compound & case & functional & highest Hirshfeld spin population on one carbonyl ligand & Hirshfeld spin population on the methyl isocyanide ligand \\
\hline
gaseous Ru(CO)4(CNMe)⁺ & doublet, cation of: tetracarbonyl(methyl isocyanide)ruthenium & ωB97X-D3(BJ) & 0.09 & 0.06 \\